Computed values

With HSE06 hybrid DFT, we obtain for B on N's site in wurtzite AlN [P63mc] (remark: this charge state isn't settled) a closest boron–aluminum distance, charge state 0 of 2.03 angstrom, a distance of the B atom from the lattice site, charge 0 of 0.03 angstrom, a closest boron–aluminum distance, charge state -1 of 1.97 angstrom, a distance of the B atom from the lattice site, charge -1 of 0.04 angstrom, a closest boron–aluminum distance, charge state -2 of 1.93 angstrom and a distance of the B atom from the lattice site, charge -2 of 0.11 angstrom.